Relaxed structures from a DFT study of interstitial Co at the basal ⟨a⟩ edge dislocation in Co (P63/mmc)

They can include metastable forms and reference structures, such as a clean host or a free molecule. Learned potentials proposed many of the starting structures, and made any amorphous part.

The defect in the perfect supercell (Co257, net moment 424.5 μB), relaxed in RPBE with the first 14 atoms held:
257
Lattice="20.1267 0 0 10.0633 16.312 0 0 0 8.7151" pbc="T T T"
Co 18.869 10.195 0.726
Co 10.063 4.078 1.453
Co 20.127 12.234 1.453
Co 10.063 2.039 2.905
Co 20.127 10.195 2.905
Co 8.805 4.078 3.631
Co 11.321 4.078 3.631
Co 18.869 10.195 5.084
Co 10.063 4.078 5.81
Co 20.127 12.234 5.81
Co 10.063 2.039 7.263
Co 20.127 10.195 7.263
Co 8.805 4.078 7.989
Co 11.321 4.078 7.989
Co 11.737 13.976 0.505
Co 28.513 13.972 0.502
Co 1.45 2.264 0.617
Co 18.681 2.265 0.62
Co 3.827 2.031 0.733
Co 6.312 2.042 0.724
Co 8.811 2.041 0.726
Co 11.316 2.041 0.727
Co 13.816 2.042 0.725
Co 16.302 2.03 0.733
Co 3.786 6.137 0.713
Co 6.293 6.111 0.724
Co 8.807 6.109 0.726
Co 11.32 6.108 0.727
Co 13.835 6.111 0.724
Co 16.342 6.136 0.714
Co 18.864 6.141 0.722
Co 21.391 6.141 0.721
Co 8.808 10.182 0.724
Co 11.319 10.181 0.724
Co 13.859 10.165 0.709
Co 16.362 10.193 0.723
Co 21.381 10.2 0.726
Co 23.892 10.193 0.723
Co 26.395 10.164 0.71
Co 13.992 14.299 0.731
Co 16.415 14.274 0.722
Co 18.885 14.275 0.725
Co 21.37 14.275 0.726
Co 23.839 14.275 0.722
Co 26.262 14.3 0.733
Co 20.13 0.821 1.439
Co 5.045 4.082 1.449
Co 15.08 4.081 1.449
Co 20.126 4.125 1.445
Co 7.545 8.138 1.444
Co 10.062 8.143 1.446
Co 12.58 8.138 1.444
Co 17.608 8.168 1.45
Co 20.126 8.164 1.449
Co 22.642 8.169 1.45
Co 10.062 12.267 1.432
Co 10.059 15.028 1.393
Co 12.545 16.286 1.431
Co 27.708 16.286 1.431
Co 5.044 0.014 1.455
Co 7.556 0.005 1.454
Co 10.062 0.004 1.455
Co 12.568 0.006 1.454
Co 15.081 0.014 1.454
Co 7.553 4.075 1.452
Co 12.573 4.075 1.452
Co 17.572 4.156 1.481
Co 22.679 4.156 1.481
Co 15.096 8.15 1.455
Co 5.028 8.15 1.456
Co 7.481 12.111 1.504
Co 12.643 12.113 1.503
Co 15.127 12.22 1.454
Co 17.625 12.232 1.453
Co 22.627 12.233 1.453
Co 25.124 12.22 1.454
Co 2.499 2.036 2.89
Co 5.034 2.045 2.908
Co 7.552 2.039 2.907
Co 12.576 2.04 2.907
Co 15.094 2.045 2.909
Co 17.629 2.035 2.892
Co 5.031 6.112 2.901
Co 7.547 6.109 2.904
Co 10.064 6.107 2.903
Co 12.581 6.109 2.904
Co 15.097 6.112 2.901
Co 20.128 6.143 2.909
Co 17.602 6.163 2.908
Co 22.652 6.165 2.907
Co 7.53 10.121 2.912
Co 12.598 10.122 2.911
Co 10.064 10.18 2.895
Co 15.102 10.188 2.901
Co 17.614 10.199 2.905
Co 22.64 10.2 2.905
Co 25.153 10.189 2.901
Co 12.551 14.26 2.879
Co 15.115 14.27 2.905
Co 17.625 14.275 2.906
Co 20.127 14.276 2.905
Co 22.63 14.276 2.906
Co 25.139 14.271 2.905
Co 27.705 14.259 2.878
Co 20.126 2.264 3.106
Co 10.064 13.988 3.304
Co 6.289 0.002 3.627
Co 8.806 0.002 3.632
Co 11.318 0.002 3.632
Co 13.835 0.003 3.626
Co 3.787 4.082 3.631
Co 6.295 4.075 3.631
Co 13.83 4.075 3.63
Co 16.337 4.082 3.631
Co 18.821 4.157 3.637
Co 21.431 4.156 3.637
Co 6.278 8.127 3.634
Co 8.806 8.134 3.627
Co 11.319 8.135 3.627
Co 13.847 8.127 3.634
Co 16.348 8.169 3.635
Co 18.867 8.171 3.629
Co 21.384 8.172 3.631
Co 23.903 8.17 3.635
Co 8.73 12.122 3.634
Co 11.396 12.122 3.633
Co 13.871 12.221 3.633
Co 16.369 12.233 3.632
Co 18.874 12.235 3.632
Co 21.378 12.237 3.631
Co 23.883 12.233 3.633
Co 26.38 12.222 3.634
Co 11.285 16.282 3.593
Co 13.821 16.308 3.607
Co 26.43 16.308 3.606
Co 28.967 16.282 3.591
Co 13.874 14.27 5.03
Co 26.381 14.27 5.03
Co 1.276 2.034 5.116
Co 3.786 2.045 5.058
Co 6.298 2.036 5.082
Co 8.809 2.039 5.083
Co 11.318 2.038 5.083
Co 13.83 2.036 5.083
Co 16.341 2.045 5.058
Co 18.852 2.033 5.116
Co 3.777 6.124 5.079
Co 6.288 6.106 5.084
Co 8.803 6.101 5.083
Co 11.325 6.101 5.083
Co 13.84 6.105 5.085
Co 16.351 6.123 5.079
Co 18.87 6.143 5.097
Co 21.385 6.142 5.096
Co 6.281 10.178 5.077
Co 8.807 10.16 5.098
Co 11.321 10.159 5.097
Co 13.847 10.178 5.077
Co 16.356 10.2 5.084
Co 21.386 10.207 5.084
Co 23.898 10.201 5.084
Co 16.376 14.275 5.077
Co 18.878 14.275 5.081
Co 21.377 14.275 5.081
Co 23.879 14.276 5.077
Co 11.374 14.287 5.178
Co 28.88 14.287 5.176
Co 2.516 0.019 5.79
Co 5.029 0 5.796
Co 7.55 0.001 5.809
Co 10.062 0.002 5.811
Co 12.574 0.001 5.808
Co 15.095 0 5.796
Co 17.609 0.019 5.789
Co 2.527 4.091 5.805
Co 5.034 4.075 5.81
Co 7.548 4.069 5.81
Co 12.577 4.069 5.81
Co 15.092 4.074 5.81
Co 17.598 4.091 5.805
Co 20.126 4.082 5.783
Co 7.542 8.134 5.803
Co 10.062 8.113 5.798
Co 12.583 8.134 5.803
Co 5.028 8.153 5.813
Co 15.096 8.152 5.812
Co 17.607 8.169 5.806
Co 20.127 8.181 5.801
Co 22.643 8.171 5.806
Co 10.063 12.236 5.756
Co 12.607 12.205 5.797
Co 15.105 12.234 5.814
Co 17.618 12.237 5.811
Co 22.635 12.239 5.812
Co 25.147 12.235 5.815
Co 27.645 12.205 5.797
Co 10.062 16.306 5.832
Co 2.549 2.03 7.229
Co 17.579 2.031 7.23
Co 10.064 10.128 7.246
Co 12.69 14.301 7.173
Co 15.146 14.272 7.242
Co 25.109 14.272 7.242
Co 27.564 14.302 7.172
Co 5.047 2.041 7.255
Co 7.556 2.037 7.261
Co 12.571 2.037 7.261
Co 15.081 2.041 7.255
Co 20.128 2.035 7.29
Co 5.034 6.106 7.258
Co 7.548 6.105 7.261
Co 10.064 6.104 7.264
Co 12.58 6.105 7.261
Co 15.095 6.106 7.258
Co 17.596 6.141 7.258
Co 22.659 6.143 7.258
Co 20.128 6.162 7.255
Co 7.522 10.159 7.257
Co 12.605 10.159 7.257
Co 15.102 10.202 7.258
Co 17.614 10.203 7.261
Co 22.64 10.204 7.261
Co 25.152 10.203 7.258
Co 10.065 14.257 7.346
Co 17.634 14.275 7.256
Co 20.127 14.275 7.259
Co 22.621 14.276 7.257
Co 18.878 4.155 7.936
Co 21.374 4.155 7.936
Co 8.82 12.119 7.898
Co 11.306 12.12 7.9
Co 3.79 0.009 7.981
Co 6.297 0.002 7.987
Co 8.808 0.002 7.99
Co 11.316 0.003 7.989
Co 13.827 0.002 7.987
Co 16.334 0.008 7.981
Co 3.769 4.076 7.993
Co 6.29 4.074 7.986
Co 13.835 4.074 7.987
Co 16.356 4.075 7.994
Co 6.281 8.132 7.984
Co 8.8 8.135 7.984
Co 11.325 8.135 7.983
Co 13.844 8.132 7.984
Co 16.349 8.167 7.986
Co 18.865 8.171 7.983
Co 21.386 8.172 7.984
Co 23.902 8.168 7.986
Co 13.833 12.238 8
Co 16.359 12.235 7.989
Co 18.873 12.235 7.989
Co 21.379 12.236 7.989
Co 23.893 12.236 7.99
Co 26.42 12.239 8.002
Co 11.321 16.286 8.022
Co 28.93 16.286 8.021
